Simulation summary

BaCdIn3 (I-4m2) by OFR2 => N(E) within ~0.2 eV of E_F 0.316 states/eV per atom
ZrPt2Cu (I4/mmm, No. 139), on the lattice of TiPt2Cu by HSE06 hybrid DFT => N(E) within ~0.2 eV of E_F 0.289 states/eV per atom, average band velocity magnitude at E_F 7.162 10⁵ m/s
TiPdSi2 (Pmn2_1, No. 31) by rSCAN => N(E) within ~0.2 eV of E_F 0.389 states/eV per atom
CaPd2PGe (I4mm, No. 107) by HISS => N(E) within ~0.2 eV of E_F 0.323 states/eV per atom